DFT results

We ran DFT (LDA) on Mg-doped wurtzite ZnO with Mg on 33.3% of cation sites ((0001) film, biaxial strain ε = +2%, one quasi-random cation arrangement in a Zn32Mg16O48 cell) (remark: not checked against measurements) and found that its lattice constant a is 3.269 Å and its lattice constant c is 4.993 Å. When the ligand transfer O* + CCl4 → O-CCl3* + Cl*, which hands Cl to a top Ga atom (originally bonded to 3 O) on bare β-Ga2O3(010) (1.37 nm² cell) is calculated with r2SCAN+rVV10 (remark: its electronic state is in doubt; the surface is metastable, as it has a lower form), the zero-point correction to the activation barrier (from the adsorbed state) is -0.01 eV and the zero-point correction to the transition-state energy (relative to the separated reactants) is 0.02 eV. When D022 Al3Ta (single-crystalline D0_22 phase, (101) top surface, in-plane current with I ⟂ [010], specularity parameter p = 0 at all surfaces) is calculated with r2SCAN + a Boltzmann size-effect model (remark: not checked against measurements; its bulk resistivity comes from a calculation that missed its lab check), the square-wire resistivity at 295 K (5 nm wide) is 126 μΩ cm, the square-wire resistivity at 295 K (10 nm wide) is 79.3 μΩ cm and the square-wire resistivity at 295 K (20 nm wide) is 53.8 μΩ cm. When Mo on Cd's site in wurtzite CdSe (space group P63mc) (with the pure elements as reservoirs) is calculated with hybrid DFT (HSE06) (remark: a hybrid suits this metal reservoir poorly; not checked against measurements), the formation energy with Fermi level in mid gap is 2.12 eV, the most stable charge with Fermi level in mid gap is 2 e, the formation energy with Fermi level at valence band top (charge +2) is 0.54 eV, the formation energy with Fermi level at valence band top (charge +1) is 1.40 eV and the formation energy with Fermi level at valence band top (charge 0) is 2.85 eV. When H-decorated N_Si near the (001) Si–SiO2 interface (at a depth of 2.8 Å in the Si from interface 1) is calculated with hybrid DFT (HSE06) (remark: one site in one model; includes a wider rearrangement of the stack; not checked against measurements), the binding energy (positive if bound) relative to a free H atom (charge 0 before and after) is 3.16 eV, the binding energy (positive if bound) relative to a free H atom (Fermi level at the VBM of Si) is 3.09 eV, the binding energy (positive if bound) relative to a free H atom (Fermi level at mid-gap of Si) is 3.15 eV and the binding energy (positive if bound) relative to a free H atom (Fermi level at the CBM of Si) is 2.59 eV. We ran DFT (r2SCAN) on an O atom (bonded to 2 Ti at 1.87 to 1.98 Å and 1 Hf at 2.03 Å; 1.6 Å into the monoclinic HfO2(010) from the electrode's outer plane) in a stack of MIM structure with a monoclinic HfO2(010) dielectric, TiN(001) electrodes and 7.5 × 10¹⁴ cm⁻² of excess O (remark: one small model of the interface) and found that its Bader charge of O (ground state) is -1.19 e and its gain of electrons on the atom with a core hole (in the bands within about 1 eV of the Fermi level) is -0.01. When InCl2(PH3)⁺ formation from gas-phase InCl3(PH3) (e⁻ + InCl3(PH3) → InCl2(PH3)⁺ + Cl + 2e⁻) is calculated with CCSD(T)//ωB97X-D3(BJ) (remark: not checked against measurements), the thermochemical threshold energy at 0 K is 10.92 eV. When scission of surface-bound Al(CH2CHCH2)Cl into surface-bound AlCl and CH2CHCH2 on the Al/Co termination of CoAl(110) is calculated with rev-vdW-DF2 (remark: this method puts whole depositions too far uphill), the reaction energy (each species adsorbed separately) is -0.25 eV. We ran r2SCAN+rVV10 on polar orthorhombic (Pca21) ZrO2 with Ca on 3.12% of the cation sites and compensating vacancies on 1.56% of the O sites ((001) film at -3% biaxial strain, one quasi-random Zr31CaO63 cell, uniform polarization reversal through the tetragonal structure) (remark: this method missed its lab check; real films switch at far lower fields) and found that its intrinsic coercive field from the path's steepest slope (forward) is 8.7 MV/cm and its intrinsic coercive field from the path's steepest slope (backward) is 8.1 MV/cm. We ran HSE06 (relaxed in HSE06) on interstitial O in amorphous InGaZnO4 of low density (5.24 g/cm³) (at a site where it rests at charge 0 as a peroxide ion, with O bonded to Ga at 1.87 Å, Zn at 2.11 Å, and O bonded to Ga at 1.91 Å, In at 2.54 Å, Fermi level at the conduction band minimum, against ½O2) (remark: a learned potential made the glass; not checked against measurements, and a related check on crystals missed; one site in one model) and found that its formation energy (charge 0) is 1.20 eV and its formation energy (charge -2) is -1.23 eV. When gaseous NbO2F (name: fluorodioxoniobium) is calculated with ωB97X-D3(BJ), the harmonic wavenumber (mode 1 of 6 in ascending order) is 162 cm-1, the harmonic wavenumber (mode 2 of 6 in ascending order) is 218 cm-1, the harmonic wavenumber (mode 3 of 6 in ascending order) is 342 cm-1, the harmonic wavenumber (mode 4 of 6 in ascending order) is 662 cm-1, the harmonic wavenumber (mode 5 of 6 in ascending order) is 1007 cm-1 and the harmonic wavenumber (mode 6 of 6 in ascending order) is 1058 cm-1. When the R3m phase of InGaZnO4 with aluminum impurities occupying 4% of the zinc lattice sites (4.9×10²⁰ per cm³) (ordered uncharged dopants in a crystal with separate gallium and zinc layers, r2SCAN-optimized lattice of the undoped material, spin-orbit effects ignored) is calculated with DFT (r2SCAN) (remark: not checked against measurements), the Fermi level above the conduction band edge (undoped host with as many electrons in jellium) is 0.789 eV. When the O vacancy (VO) in theta-Al2O3 (charge -1, spin 1/2, on the O site with 3 Al at a mean 1.79 Å, about Cs symmetry, nucleus: Al with 3 O at 1.81 to 1.88 Å and 1 Al at 2.46 Å, 3.04 Å from the atom with the most spin, mean of 2 alike) is calculated with PBEsol on HSE06 geometries, the quadrupole coupling eQVzz/h of ²⁷Al is -12.4 MHz and the net spin on the atom (in its Voronoi cell) is 0.160 electrons. We ran ωB97X-D3(BJ) on the reactant complex of the gas-phase oxidative addition Ru(cymene) + HCl → RuH(cymene)Cl (triplet; cymene: p-cymene) and found that its total Hirshfeld charge on the first reactant's atoms is -0.14 e and its net spin population on the first reactant's atoms is 1.92. When the reaction N-H* + AlMe3 → N-AlMe2* + CH4 (first ligand exchange) on NH2/H-terminated Si(100)-(2×1) (one of each per dimer, all NH2 on the same side of the dimer row) (lateral cell size 1.18 nm²) is calculated with r2SCAN+rVV10 (remark: this method missed its lab check on barriers), the activation barrier (from the adsorbed state) is 1.06 eV, the transition-state energy (relative to the separated reactants) is -0.33 eV and the reverse barrier (from the adsorbed products) is 1.16 eV. When the gas-phase dissociation Mg(NH2)(OtBu)⁻ → Mg(NH2) + OtBu⁻ is calculated with ωB97M-V//ωB97X-D3(BJ) (remark: not checked against measurements), the dissociation energy at 0 K is 2.64 eV.